Simulation summary

## BaVO₂(PO₄) (P2₁/c)
r2SCAN results
rms displacement at 298 K (Ba, a): 0.108 Å
rms displacement at 298 K (Ba, b): 0.090 Å
rms displacement at 298 K (Ba, c): 0.099 Å
rms displacement at 298 K (V, a): 0.086 Å
rms displacement at 298 K (V, b): 0.074 Å
rms displacement at 298 K (V, c): 0.080 Å

## Ba3Fe2O5Te (P4/mmm)
r2SCAN results
rms displacement at 298 K (Ba, c): 0.086 Å
rms displacement at 298 K (Ba, perpendicular to c): 0.081 Å
rms displacement at 298 K (Fe, c): 0.069 Å
rms displacement at 298 K (Fe, perpendicular to c): 0.078 Å
rms displacement at 298 K (O, c): 0.094 Å
rms displacement at 298 K (O, perpendicular to c): 0.089 Å

## Cs₅TlCl₆ (C2/m)
r2SCAN+rVV10 results
rms displacement at 298 K (Cl, a): 0.206 Å
rms displacement at 298 K (Cl, b): 0.205 Å
rms displacement at 298 K (Cl, c): 0.208 Å

## Ca2(BO3)Cl (P21/c)
r2SCAN results
rms displacement at 298 K (Ca, a): 0.089 Å
rms displacement at 298 K (Ca, b): 0.086 Å
rms displacement at 298 K (Ca, c): 0.085 Å
rms displacement at 298 K (B, a): 0.090 Å
rms displacement at 298 K (B, b): 0.077 Å
rms displacement at 298 K (B, c): 0.082 Å

## Rb₃Cu₂Cl₇ (Ccce)
r2SCAN+rVV10 results
rms displacement at 298 K (Rb, a): 0.162 Å
rms displacement at 298 K (Rb, b): 0.135 Å
rms displacement at 298 K (Rb, c): 0.162 Å
rms displacement at 298 K (Cu, a): 0.131 Å
rms displacement at 298 K (Cu, b): 0.113 Å
rms displacement at 298 K (Cu, c): 0.131 Å

## Cu₂B₂Se₃S (C2)
r2SCAN results
rms displacement at 298 K (Cu, a): 0.104 Å
rms displacement at 298 K (Cu, b): 0.097 Å
rms displacement at 298 K (Cu, c): 0.103 Å
rms displacement at 298 K (B, a): 0.079 Å
rms displacement at 298 K (B, b): 0.081 Å
rms displacement at 298 K (B, c): 0.080 Å

## K₅ThF₉ (Cmc2₁)
r2SCAN results
rms displacement at 298 K (F, a): 0.142 Å
rms displacement at 298 K (F, b): 0.140 Å
rms displacement at 298 K (F, c): 0.200 Å

## CrB-type TaB
r2SCAN results
rms displacement at 298 K (Ta, a): 0.043 Å
rms displacement at 298 K (Ta, b): 0.041 Å
rms displacement at 298 K (Ta, c): 0.040 Å
rms displacement at 298 K (B, a): 0.058 Å
rms displacement at 298 K (B, b): 0.063 Å
rms displacement at 298 K (B, c): 0.059 Å

## Sr₆Se₅S (C2/m)
r2SCAN+rVV10 results
rms displacement at 298 K (Sr, a): 0.096 Å
rms displacement at 298 K (Sr, b): 0.096 Å
rms displacement at 298 K (Sr, c): 0.096 Å
rms displacement at 298 K (Se, a): 0.095 Å
rms displacement at 298 K (Se, b): 0.095 Å
rms displacement at 298 K (Se, c): 0.095 Å

## SrAuO2 (C2/m)
r2SCAN results
rms displacement at 298 K (Sr, a): 0.085 Å
rms displacement at 298 K (Sr, b): 0.113 Å
rms displacement at 298 K (Sr, c): 0.088 Å
rms displacement at 298 K (Au, a): 0.077 Å
rms displacement at 298 K (Au, b): 0.081 Å
rms displacement at 298 K (Au, c): 0.101 Å

## Dy3CuSiS7 (P63)
r2SCAN results
rms displacement at 298 K (S, c): 0.088 Å
rms displacement at 298 K (S, perpendicular to c): 0.083 Å

## Lu₅Y₃O₁₂ (I2₁2₁2₁)
r2SCAN results
rms displacement at 298 K (Lu, a): 0.060 Å
rms displacement at 298 K (Lu, b): 0.060 Å
rms displacement at 298 K (Lu, c): 0.060 Å
rms displacement at 298 K (Y, a): 0.063 Å
rms displacement at 298 K (Y, b): 0.063 Å
rms displacement at 298 K (Y, c): 0.064 Å